With SCAN+rVV10, we obtain for Ga3As2Sb (Immm) (same cell size and shape as In3As2Sb) a calculated band gap of 0.0 eV.

Calculations on SC16 gallium(III) arsenide with DFT-r2SCAN yield a Vickers hardness (empirical estimate) of 7.602 GPa, a longitudinal speed of sound in a polycrystal of 4.863 km/s, a transverse speed of sound in a polycrystal of 2.973 km/s and an elastic Debye temperature of 353.8 K. As measured, GaAs (F-43m) has a Knoop hardness of 750 kgf/mm² (50 g load), a longitudinal speed of sound of 5150 m/s, or 5.15 km/s, a transverse speed of sound of 3.35 km/s (single crystal, 300 K, piezoelectrically active shear mode) and a Debye temperature of 344 K (0 K).

Calculations on BaMgSn2O6 (R3) with DD-RSH-CAM yield a calculated band gap of 4.9 eV.

With PET-OMat-S+D3(BJ) (machine-learned potential), we obtain for ordered Zn0.4Hg0.6Te (I-4m2) a lowest optical phonon at the zone centre (negative if imaginary) of 16.40 cm⁻¹.

With DFT-PBEsol, we obtain for La4IrO7 (C2/m) (external pressure of 6 GPa) a density of states within about 0.4 eV of the Fermi level of 0.224 states/eV per atom.

With DFT-PBEsol, we obtain for Sr2MnO3 (C2/c) ((001) in-plane biaxial strain of -1%) (remark: not the ground state) a net moment of 0.8 μB/atom.

Calculations on InGa3Al2N6 (R3) ((11-20) in-plane biaxial strain of -2%) with DFT-PBEsol yield a volume of 11 Å³/atom.

With DFT-PBEsol, we obtain for Mg3WN4 (C2/m) (under biaxial strain of +1% in the (001) plane, other dimensions fixed) a hole mass (harmonic mean over directions) of 0.758 m_e, an energy relative to the unstrained cell of 1.666 meV/atom and a mean in-plane stress, positive in tension of 2.355 GPa.